First-principles data

trigonal intermetallic TiTaFe₄ (P3m1) | GGA-PBE | calculated band gap on the k-point mesh, which may exceed the true gap (0 if below 0.1 eV) 0.00 eV
orthorhombic potassium scandium cobalt oxide K₃ScCo₂O₆ (Pnnm) | r²SCAN | calculated band gap on the k-point mesh, which may exceed the true gap (0 if below 0.1 eV) 1.37 eV
tetragonal strontium copper vanadium fluoride SrCuV₂F₁₁ (I4/m) | PBE+U | calculated band gap on the k-point mesh, which may exceed the true gap (0 if below 0.1 eV) 0.00 eV
triclinic cobalt bismuth chromium oxide CoBi₂CrO₆ (P-1) | PBE+U | calculated band gap on the k-point mesh, which may exceed the true gap (0 if below 0.1 eV) 0.89 eV
orthorhombic Fe₆OF₁₁ (Amm2) | PBE+U | calculated band gap on the k-point mesh, which may exceed the true gap (0 if below 0.1 eV) 1.67 eV
monoclinic Mn₅Li₆SbO₁₂ (C2/m) | r²SCAN | calculated band gap on the k-point mesh, which may exceed the true gap (0 if below 0.1 eV) 0.10 eV
cubic intermetallic Dy₃Sc₈Ni₄ (Fm-3m) | GGA-PBE (remark: 4f levels left out) | calculated band gap on the k-point mesh, which may exceed the true gap (0 if below 0.1 eV) 0.00 eV
Gd2ZnBi2 (Ibam) | PBE+U | calculated band gap on the k-point mesh, which may exceed the true gap (0 if below 0.1 eV) 0.00 eV
EuOsGa3 (Pm-3m) | PBE+U | calculated band gap on the k-point mesh, which may exceed the true gap (0 if below 0.1 eV) 0.00 eV
melilite CoSr₂Ge₂O₇ | PBE+U | calculated band gap on the k-point mesh, which may exceed the true gap (0 if below 0.1 eV) 2.22 eV
orthorhombic intermetallic Ca₃Co₃PbSn₂ (Imm2) | GGA-PBE | calculated band gap on the k-point mesh, which may exceed the true gap (0 if below 0.1 eV) 0.00 eV
NaMnHf2F11 (C2/m) | PBE+U | calculated band gap on the k-point mesh, which may exceed the true gap (0 if below 0.1 eV) 5.22 eV